DFT results

PdRh₂Te₆ in P3̄1m, #162 by r2SCAN+rVV10 => Bader volume averaged over Pd sites 18.4 Å3, Bader volume averaged over Rh sites 17.7 Å3, Bader volume averaged over Te sites 27.3 Å3
ScCu₂Au₈ in C2/m, #12 by DFT-r2SCAN => mean imaginary part of the interband dielectric function from 800 to 2500 nm 46
Rb₂Cr(SO₄)₂·6H₂O in P2₁/c, #14 by r2SCAN+U => E_VBM − E_VBM(opposite spin) 3.24 eV, absolute difference between majority- and minority-spin CBM energies 0.27 eV
NaTl2GaF6 in Fm-3m by DFT-HSE06 => calculated Eg^dir 5.59 eV, bandgap calculated with spin–orbit coupling (SOC) 5.38 eV, calculated spin-orbit-corrected direct band-gap energy 5.38 eV